DFT results

DFT-r2SCAN gives Au3Y on amorphous HfO2 (remark: a learned potential made the glass) a work function of the parted electrode of 3.40 eV and a unrelaxed work of separation of 2.12 J/m².